We ran HSE06 hybrid DFT on orthorhombic Sr3BaO8 (No. 71) (remark: doubtful: the cell and its end members may not have kept one structure) and found that its mixing enthalpy with respect to I4/mmm BaO2 and I4/mmm SrO2 is 15.70 meV atom⁻¹.
When Cd(Zn)[0] in tetragonal Zn2CdSTe2 (No. 119) (30-atom cell, from the pure elements) is calculated with r2SCAN meta-GGA, the E_form is 0.05 eV.
We ran r2SCAN meta-GGA on orthorhombic FeNb2Ta3(100) (No. 65) (9.0 Å film) and found that its density of electronic states g(E) within roughly 0.2 eV on either side of the Fermi level is 0.997 states/eV per atom, its spin polarization around the Fermi energy is 9.01 % and its highest spin magnetic moment among all atomic sites is 2.479 Bohr magnetons.
When Ga substituting for Pt (next to 4 Au and 8 Pt) in CrPt6Au (P4/mmm) (1 in 24) is calculated with PBEsol+DMFT, the highest long-lived on-site d-electron moment in the paramagnetic (PM) phase is 3.298 Bohr magnetons and the largest unscreened (instantaneous) d-shell local moment is 3.590 Bohr magnetons.
We ran SCAN+rVV10 on orthorhombic CdCu2GeSe2S2 (No. 42) (remark: doubtful: it includes the strain energy of another functional's geometry) and found that its mixing enthalpy with respect to I-42m Cu2CdGeSe4 and I-42m Cu2CdGeS4 is 6.964 meV atom⁻¹.
When orthorhombic In2Ca2SrGe (No. 63) is calculated with r2SCAN meta-GGA, the density of electronic states g(E) within roughly 0.4 eV on either side of the Fermi level is 0.430 states/eV per atom.
When As(Se) (site 1 of 3) in trigonal Sn2NbS3Se3 (No. 156) (1 in 12) is calculated with r2SCAN+D3(BJ), the density of electronic states g(E) within roughly 0.4 eV on either side of the Fermi level is 0.220 states/eV per atom.
We ran r2SCAN+D3(BJ)-ATM on a neutral Li interstitial in In2Al3As4Sb (I-4m2) (30-atom cell) and found that its calculated widest band gap in the vicinity of the Fermi level is 1.145 eV and its calculated gap between the highest occupied and lowest unoccupied levels is 0.000 eV.
When Co(Si) (site 3 of 4) in rhombohedral SiGe (No. 146) (1 in 24) is calculated with r2SCAN meta-GGA, the unit cell dimension a is 6.737 Å, the c lattice constant is 19.43 Å, the average of the 4 shortest interatomic distances from the doping site is 2.301 Å and the change in average atomic volume is -0.494 %.
We ran DFT-LDA on tetragonal Mo3Ti5(110) (No. 123) (6.7 Å film) and found that its density of electronic states g(E) within roughly 0.2 eV on either side of the Fermi level is 1.646 states/eV per atom.
We ran HSE06 hybrid DFT on the (110) surface of Ti2TaMo3 (P4mm) (6.7 Å film) and found that its calculated E_gap is 0.00 eV.
When tetragonal SnZn2Mg3(110) (No. 123) (11.7 Å film) is calculated with r2SCAN meta-GGA, the surface formation energy is 0.66 J/m².
We ran DFT (PBEsol) on a neutral Bi vacancy in Ca4Bi2Sb (I-42d) (28-atom cell, from the pure elements) and found that its E_form is 0.76 eV.
We ran HISS+SOC on cubic In2RhIr(110) (No. 225) (9.1 Å film) and found that its work function is 4.79 eV.
When tetragonal SnSr2Sb2(100) (No. 127) (4.1 Å film) is calculated with r2SCAN meta-GGA, the surface formation energy is 0.56 J/m².
We ran optPBE-vdW on V(Al)[0] (site 4 of 4) in monoclinic Al4Sc3YN8 (No. 8) (48-atom cell, from the pure elements) (remark: doubtful: it includes the strain energy of another functional's geometry) and found that its E_form is 7.04 eV.
We ran DFT (PBEsol) on the (110) surface of IrNiCuAl (F-43m) (6.2 Å film) and found that its density of electronic states g(E) within roughly 0.2 eV on either side of the Fermi level is 0.958 states/eV per atom.
When CaMo6Se8 (R-3) is calculated with r2SCAN meta-GGA, the density of electronic states g(E) within roughly 0.4 eV on either side of the Fermi level is 0.393 states/eV per atom.
We ran EV93 on orthorhombic AgSbS2(100) (No. 62) (12.3 Å film) and found that its ionisation energy is 5.13 eV.
We ran DFT (PBEsol) on orthorhombic SnAu(100) (No. 62) (4.3 Å film) and found that its work function is 4.43 eV.
When B-Ta2O5(001) (13.4 Å film) is calculated with DFT (PBEsol), the mean distance to the closest neighbouring atom is 1.880 Å, the separation of the film's two opposite outermost atomic planes is 14.60 Å and the shortest interatomic contact is 1.743 Å.
We ran revTPSS on triclinic Pb6TeSe3Br4 (No. 1) and found that its calculated E_gap is 1.23 eV.
When In(W) in trigonal WTaS2Se2 (No. 156) (1 in 4) is calculated with TPSS, the density of electronic states g(E) within roughly 0.4 eV on either side of the Fermi level is 0.560 states/eV per atom.
When tetragonal PdNbZr2(110) (No. 123) (4.7 Å film) is calculated with r2SCAN meta-GGA, the mean distance to the closest neighbouring atom is 2.715 Å, the separation of the film's two opposite outermost atomic planes is 2.585 Å and the shortest interatomic contact is 2.714 Å.
When the (110) surface of Y3Ru2Ni (P4/mmm) (9.5 Å film) is calculated with DFT-LDA, the calculated E_gap is 0.00 eV.
We ran HSE06 hybrid DFT on Pd5BiAs (P4/mmm) and found that its density of electronic states g(E) within roughly 0.4 eV on either side of the Fermi level is 0.418 states/eV per atom.
When orthorhombic Au2Ag4PdMg (No. 69) is calculated with vdW-DF-C09 (remark: doubtful: it includes the strain energy of another functional's geometry), the mixing enthalpy with respect to I4/mmm MgPdAu6 and I4/mmm MgPdAg6 is 0.819 meV atom⁻¹.
We ran HSE06 hybrid DFT on V(Co)[0] in monoclinic Ni5Pt5Co2 (No. 12) (36-atom cell) (remark: doubtful: the cells may be in different spin or electronic states, so their differences needn't come from the stated change) and found that its density of electronic states g(E) within roughly 0.4 eV on either side of the Fermi level is 0.332 states/eV per atom, its spin polarization around the Fermi energy is -33.83 %, its total magnetization of the cell is 31.21 Bohr magnetons and its highest spin magnetic moment among all atomic sites is 2.420 Bohr magnetons.
When V(Cs)[0] (10-fold site) in tetragonal PdCs3H5 (No. 127) (36-atom cell, from the pure elements) is calculated with mBEEF (remark: doubtful: it includes the strain energy of another functional's geometry), the E_form is 2.98 eV.
We ran DFT (PBEsol) on tetragonal SnHf5Sb2(101) (No. 140) (12.5 Å film) and found that its work function is 3.98 eV.
When rhombohedral Cu3SrBa2As3 (No. 155) is calculated with DFT (PBEsol), the formation energy from the elements is -0.77 eV/atom.
We ran HISS on Mo(W) (6-fold site) in a sheet of WSTe (1 in 12) and found that its calculated widest band gap in the vicinity of the Fermi level is 1.889 eV and its calculated gap between the highest occupied and lowest unoccupied levels is 1.889 eV.